Computed values

SOGGA gives the neutral O interstitial in monoclinic PtAu$_2$Cu$_3$ (C2/m) (36-atom cell, from the pure elements) (remark: doubtful: it includes the strain energy of another functional's geometry) a formation energy of 0.73 eV.
r2SCAN+D3(BJ) predicts that a neutral Te-on-Hg antisite defect (next to 4 S) in orthorhombic Cd$_3$Hg$_2$S$_4$Te (Imm2) (30-atom cell, from the pure elements) has a formation energy of 2.25 eV.
mBEEF predicts that the neutral O interstitial in monoclinic WMo$_3$C$_2$ (P2) (24-atom cell, from the pure elements) (remark: doubtful: it includes the strain energy of another functional's geometry) has a formation energy of 0.07 eV.
OFR2 gives a neutral Cu-on-Y antisite defect in hexagonal Mg$_3$Y$_3$CuSi$_2$ (P$\bar{6}$2m) (27-atom cell, from the pure elements) (remark: doubtful: it includes the strain energy of another functional's geometry) a formation energy of 2.86 eV.
DFT-PBEsol gives a neutral vacancy on the Co sublattice in tetragonal CoAgCu$_4$ (P4mm) (54-atom cell, from the pure elements) a formation energy of 0.98 eV.
r2SCAN+D3(BJ) predicts that a neutral Al-on-P antisite defect (next to 3 Al and 1 Ga) in rhombohedral Ga$_2$Al$_2$NP$_3$ (R3m) (32-atom cell, from the pure elements) has a formation energy of 4.10 eV.
DFT-HSE06 gives a neutral vacancy on the Se sublattice (3-fold site) in monoclinic Cs$_2$Li$_2$ThSe$_4$ (C2/m) (27-atom cell, from the pure elements) (remark: doubtful: it includes the strain energy of another functional's geometry) a formation energy of 4.97 eV.
DFT-HSE06 gives a neutral Ti-on-In antisite in Ti3InO (Cmcm) (30-atom cell, from the pure elements) (remark: doubtful: it includes the strain energy of another functional's geometry) a formation energy of 0.61 eV.
DFT-r2SCAN predicts that a neutral Au vacancy in Pd2AuSn (P4/mmm) (32-atom cell, from the pure elements) has a formation energy of 0.50 eV.
DFT (LDA) predicts that the neutral F interstitial in monoclinic Pb$_4$SnS$_4$Se (Cm) (30-atom cell, from the pure elements) (remark: doubtful: it includes the strain energy of another functional's geometry) has a formation energy of -2.35 eV.
DFT-r2SCAN predicts that the neutral C interstitial in monoclinic Ti$_4$Nb$_3$N$_7$ (C2/m) (42-atom cell, from the pure elements) has a formation energy of 4.82 eV.
vdW-DF-C09 gives a neutral Ti vacancy in HfTi3Ni4Si4 (P-43m) (24-atom cell, from the pure elements) (remark: doubtful: it includes the strain energy of another functional's geometry) a formation energy of 5.25 eV.
PET-OMat-S+D3(BJ) (machine-learned potential) predicts that a neutral Br interstitial in tetragonal Sr$_2$H$_2$BrI (P4mm) (24-atom cell, from the pure elements) has a formation energy of 0.15 eV.
DFT (LDA) predicts that a neutral vacancy on the Cd sublattice (next to 4 S and 2 Se) in orthorhombic Cd$_3$ZnS$_2$Se$_2$ (Amm2) (32-atom cell, from the pure elements) (remark: doubtful: it includes the strain energy of another functional's geometry) has a formation energy of 2.68 eV.
DFT-PBEsol predicts that a neutral vacancy on the O sublattice (site 1 of 10) in triclinic TaNbV$_2$O$_{10}$ (P1) (28-atom cell, from the pure elements) (remark: doubtful: it relaxed to a cell whose proportions differ from the given one's by over 8%) has a formation energy of 2.04 eV.
r2SCAN+rVV10 gives a neutral vacancy on the O sublattice (site 1 of 3) in rhombohedral BaMnO$_3$ (R3m) (30-atom cell, from the pure elements) a formation energy of 3.65 eV.
DFT-PBEsol predicts that a neutral Au interstitial in orthorhombic Hf$_4$AuZn$_3$ (Pmm2) (32-atom cell, from the pure elements) (remark: doubtful: a label or description may not fit the structure that was computed) has a formation energy of 0.69 eV.
MACE-MPA-0 (machine-learned potential) predicts that a neutral vacancy on the Ba sublattice in tetragonal Ba$_2$Mg$_3$AlGe$_4$ (P$\bar{4}$m2) (30-atom cell, from the pure elements) has a formation energy of 2.32 eV.
vdW-DF3-opt1 gives a neutral vacancy on the Ag sublattice (next to 8 Ag and 4 Au) in orthorhombic Au$_2$Ag$_7$InSn$_2$ (Amm2) (36-atom cell, from the pure elements) (remark: doubtful: it includes the strain energy of another functional's geometry) a formation energy of 1.01 eV.
r2SCAN+D3(BJ) predicts that a neutral Ga vacancy (site 1 of 4) in In4Ga4SeTe7 (Pm) (32-atom cell, from the pure elements) has a formation energy of 1.85 eV.
DFT-r2SCAN gives a neutral Ni-on-Pd antisite defect (next to 3 Ni and 9 Pd) in rhombohedral Pd$_4$Ni (R$\bar{3}$m) (35-atom cell, Pd-rich) a formation energy of 0.34 eV.
DFT-r2SCAN gives a neutral Si vacancy (8-fold site) in C49 TiSi2 (Cmcm) (30-atom cell, Ti-rich) a formation energy of 0.46 eV.
WC gives a neutral Sr vacancy in SrAg2InGa (Imm2) (25-atom cell, from the pure elements) (remark: doubtful: it includes the strain energy of another functional's geometry) a formation energy of 3.60 eV.
TM predicts that a neutral Ba interstitial in monoclinic BaSrGeO$_4$ (P2$_1$/m) (28-atom cell, from the pure elements) (remark: doubtful: it includes the strain energy of another functional's geometry) has a formation energy of 0.77 eV.
mBEEF predicts that a neutral La-on-Cu antisite defect in cubic LaCu$_4$In (F$\bar{4}$3m) (24-atom cell, from the pure elements) (remark: doubtful: it includes the strain energy of another functional's geometry) has a formation energy of 2.35 eV.
DFT-HSE06 predicts that a neutral vacancy on the Sc sublattice in tetragonal Sc$_2$AgGa$_2$ (P4/mbm) (30-atom cell, from the pure elements) (remark: doubtful: it includes the strain energy of another functional's geometry) has a formation energy of 3.19 eV.
r2SCAN+SOC predicts that a neutral Ru vacancy (14-fold site) in Ru3Ir2Cu2Al3 (P-1) (30-atom cell, from the pure elements) (remark: doubtful: it includes the strain energy of another functional's geometry) has a formation energy of 1.11 eV.
PET-OMat-S (machine-learned potential) predicts that the neutral H interstitial in tetragonal ThRuSi$_3$ (I4mm) (25-atom cell, from the pure elements) has a formation energy of 0.42 eV.
MS1 gives a neutral S-on-Se antisite in SrGa2S2Se2 (Cccm) (42-atom cell, from the pure elements) (remark: doubtful: it includes the strain energy of another functional's geometry) a formation energy of -0.26 eV.
DFT-PBEsol gives a neutral C interstitial in CeC3O6H3 (R3m) (26-atom cell, from the pure elements) a formation energy of 2.77 eV.
DFT-r2SCAN gives a neutral vacancy on the Sc sublattice in cubic ScZrRu$_2$ (Fm$\bar{3}$m) (32-atom cell, from the pure elements) a formation energy of 5.21 eV.
DFT-r2SCAN gives a neutral Al vacancy (site 1 of 3) in Y4PtAl3 (Pmm2) (32-atom cell, from the pure elements) a formation energy of 1.28 eV.